| compound | symmetry | functional | result |
|---|---|---|---|
| RbCdScSe3 | P21/m | r2SCAN+rVV10 | principal EFG component Vzz at the Sc site 1.33 ×10²¹ V/m²; Sc quadrupolar asymmetry parameter ηQ 0.61; Sc quadrupolar coupling constant CQ (absolute value) 7.10 MHz; position of the highest-frequency peak in the scandium NQR spectrum 1.46 MHz |
| monoclinic Mg₄GeSe₆ | Cc, monoclinic | r2SCAN+rVV10 | principal EFG component Vzz at the Ge site -2.09 ×10²¹ V/m²; Ge quadrupolar asymmetry parameter ηQ 0.90; Ge quadrupolar coupling constant CQ (absolute value) 9.92 MHz; position of the highest-frequency peak in the germanium NQR spectrum 1.54 MHz |
| BaCeCl4 | C2/c | r2SCAN+U | principal EFG component Vzz at the Ba site 5.90 ×10²¹ V/m²; Ba quadrupolar asymmetry parameter ηQ 0.34; Ba quadrupolar coupling constant CQ (absolute value) 33.6 MHz; position of the highest-frequency peak in the barium NQR spectrum 17.1 MHz |
| monoclinic CoFeSi₂ | P2₁, monoclinic | DFT-r2SCAN | principal EFG component Vzz at the Fe site 2.81 ×10²¹ V/m²; Fe quadrupolar asymmetry parameter ηQ 0.15; principal EFG component Vzz at the Co site 4.05 ×10²¹ V/m²; Co quadrupolar asymmetry parameter ηQ 0.15; Co quadrupolar coupling constant CQ (absolute value) 41.1 MHz; position of the highest-frequency peak in the cobalt NQR spectrum 8.80 MHz |
| orthorhombic MoBi₂O₆ | Pbca, orthorhombic | DFT-r2SCAN | principal EFG component Vzz at the Bi site -34.8 ×10²¹ V/m²; Bi quadrupolar asymmetry parameter ηQ 0.33; Bi quadrupolar coupling constant CQ (absolute value) 355 MHz; position of the highest-frequency peak in the bismuth NQR spectrum 58.6 MHz; principal EFG component Vzz at the Mo site -15.2 ×10²¹ V/m²; Mo quadrupolar asymmetry parameter ηQ 0.13 |
| monoclinic Nb₄Li₂O₁₁ | C2/c, monoclinic | DFT-r2SCAN | principal EFG component Vzz at the Li site 0.055 ×10²¹ V/m²; Li quadrupolar asymmetry parameter ηQ 0.97; Li quadrupolar coupling constant CQ (absolute value) 0.053 MHz; position of the highest-frequency peak in the lithium NQR spectrum 0.031 MHz |
| orthorhombic CuSrF₄ | Cmc2₁, orthorhombic | r2SCAN+U | principal EFG component Vzz at the Sr site 7.38 ×10²¹ V/m²; Sr quadrupolar asymmetry parameter ηQ 0.24; Sr quadrupolar coupling constant CQ (absolute value) 54.4 MHz; position of the highest-frequency peak in the strontium NQR spectrum 9.03 MHz; principal EFG component Vzz at the Cu site -23.3 ×10²¹ V/m²; Cu quadrupolar asymmetry parameter ηQ 0.91 |
| monoclinic C₁₂H₁₅FN₂O₄ | C2, monoclinic | r2SCAN+rVV10 | principal EFG component Vzz at the F site 28.0 ×10²¹ V/m²; F quadrupolar asymmetry parameter ηQ 0.04 |
| rhombohedral TaTl₃SeS₃ | R3m, rhombohedral | r2SCAN+rVV10 | principal EFG component Vzz at the Se site -2.64 ×10²¹ V/m²; Se quadrupolar asymmetry parameter ηQ 0.00; principal EFG component Vzz at the S site -2.65 ×10²¹ V/m²; S quadrupolar asymmetry parameter ηQ 0.46; S quadrupolar coupling constant CQ (absolute value) 4.44 MHz; position of the highest-frequency peak in the sulfur NQR spectrum 2.30 MHz |
| monoclinic Ag₂Cl₂F | Cc, monoclinic | DFT-r2SCAN | principal EFG component Vzz at the F site 8.00 ×10²¹ V/m²; F quadrupolar asymmetry parameter ηQ 0.52 |
| LiPbI3 | P21/m | r2SCAN+rVV10 | principal EFG component Vzz at the Li site 0.027 ×10²¹ V/m²; Li quadrupolar asymmetry parameter ηQ 0.84; Li quadrupolar coupling constant CQ (absolute value) 0.026 MHz; position of the highest-frequency peak in the lithium NQR spectrum 0.014 MHz; principal EFG component Vzz at the Pb site 2.83 ×10²¹ V/m²; Pb quadrupolar asymmetry parameter ηQ 0.76 |
| tetragonal MoVTa₂ | P4/mmm, tetragonal | DFT-r2SCAN | principal EFG component Vzz at the Ta site -0.54 ×10²¹ V/m²; Ta quadrupolar asymmetry parameter ηQ 0.00; Ta quadrupolar coupling constant CQ (absolute value) 41.2 MHz; position of the highest-frequency peak in the tantalum NQR spectrum 8.83 MHz; principal EFG component Vzz at the V site 0.09 ×10²¹ V/m²; V quadrupolar asymmetry parameter ηQ 0.00 |
| monoclinic ZnAu₂Cu₆ | C2/m, monoclinic | DFT-r2SCAN | principal EFG component Vzz at the Zn site -6.68 ×10²¹ V/m²; Zn quadrupolar asymmetry parameter ηQ 0.77; Zn quadrupolar coupling constant CQ (absolute value) 19.7 MHz; position of the highest-frequency peak in the zinc NQR spectrum 5.42 MHz |
| orthorhombic ScLi₂O₂F | Pmmn, orthorhombic | DFT-r2SCAN | principal EFG component Vzz at the Sc site -0.82 ×10²¹ V/m²; Sc quadrupolar asymmetry parameter ηQ 0.63; Sc quadrupolar coupling constant CQ (absolute value) 4.39 MHz; position of the highest-frequency peak in the scandium NQR spectrum 0.901 MHz; principal EFG component Vzz at the F site 1.03 ×10²¹ V/m²; F quadrupolar asymmetry parameter ηQ 0.23 |
| orthorhombic AgMgSrBa | Amm2, orthorhombic | DFT-r2SCAN | principal EFG component Vzz at the Ag site 5.65 ×10²¹ V/m²; Ag quadrupolar asymmetry parameter ηQ 0.23 |
| orthorhombic Zn₂Pd₃Mn | Cmmm, orthorhombic | DFT-r2SCAN | principal EFG component Vzz at the Mn site -1.71 ×10²¹ V/m²; Mn quadrupolar asymmetry parameter ηQ 0.01; Mn quadrupolar coupling constant CQ (absolute value) 13.7 MHz; position of the highest-frequency peak in the manganese NQR spectrum 4.10 MHz |
| cubic Cr₃NaCs₄Br₁₂ | Im3̄m, cubic | r2SCAN+U+rVV10 | principal EFG component Vzz at the Cs site 0.27 ×10²¹ V/m²; Cs quadrupolar asymmetry parameter ηQ 0.00; Cs quadrupolar coupling constant CQ (absolute value) 0.022 MHz; position of the highest-frequency peak in the cesium NQR spectrum 0.005 MHz; principal EFG component Vzz at the Na site 0.00 ×10²¹ V/m²; principal EFG component Vzz at the Cr site 2.18 ×10²¹ V/m² |
| Sc6CuZn3 | P21/m | DFT-r2SCAN | principal EFG component Vzz at the Cu site 2.79 ×10²¹ V/m²; Cu quadrupolar asymmetry parameter ηQ 0.83; Cu quadrupolar coupling constant CQ (absolute value) 14.8 MHz; position of the highest-frequency peak in the copper NQR spectrum 8.22 MHz |
| Pb2Bi2Te4S | P-3m1 | r2SCAN+rVV10 | principal EFG component Vzz at the S site -2.05 ×10²¹ V/m²; S quadrupolar asymmetry parameter ηQ 0.00; S quadrupolar coupling constant CQ (absolute value) 3.44 MHz; position of the highest-frequency peak in the sulfur NQR spectrum 1.72 MHz |
| sillimanite-type lithium zinc fluorosulfate | - | DFT-r2SCAN | principal EFG component Vzz at the Li site 0.074 ×10²¹ V/m²; Li quadrupolar asymmetry parameter ηQ 0.80; Li quadrupolar coupling constant CQ (absolute value) 0.072 MHz; position of the highest-frequency peak in the lithium NQR spectrum 0.039 MHz; principal EFG component Vzz at the Zn site 3.65 ×10²¹ V/m²; Zn quadrupolar asymmetry parameter ηQ 0.88 |
| trigonal Cr₃TeBr₇ | P3m1, trigonal | r2SCAN+U+rVV10 | principal EFG component Vzz at the Cr site -1.48 ×10²¹ V/m²; Cr quadrupolar asymmetry parameter ηQ 0.01; Cr quadrupolar coupling constant CQ (absolute value) 5.37 MHz; position of the highest-frequency peak in the chromium NQR spectrum 2.69 MHz; principal EFG component Vzz at the Te site -9.08 ×10²¹ V/m²; Te quadrupolar asymmetry parameter ηQ 0.17 |
| hexagonal Bi₂AlSc₆ | P6̄2m, hexagonal | DFT-r2SCAN | principal EFG component Vzz at the Al site -2.54 ×10²¹ V/m²; Al quadrupolar asymmetry parameter ηQ 0.00; Al quadrupolar coupling constant CQ (absolute value) 9.01 MHz; position of the highest-frequency peak in the aluminum NQR spectrum 2.70 MHz; principal EFG component Vzz at the Bi site 6.10 ×10²¹ V/m²; Bi quadrupolar asymmetry parameter ηQ 0.00 |
| rhombohedral UKS₂ | R3̄m, rhombohedral | r2SCAN+rVV10 | principal EFG component Vzz at the K site -1.62 ×10²¹ V/m²; K quadrupolar asymmetry parameter ηQ 0.00; K quadrupolar coupling constant CQ (absolute value) 2.36 MHz; position of the highest-frequency peak in the potassium NQR spectrum 1.18 MHz; principal EFG component Vzz at the S site -0.04 ×10²¹ V/m²; S quadrupolar asymmetry parameter ηQ 0.00 |
| tetragonal YCa₁₂Sr₃ | P4/mmm, tetragonal | DFT-r2SCAN | principal EFG component Vzz at the Y site 0.53 ×10²¹ V/m²; Y quadrupolar asymmetry parameter ηQ 0.00 |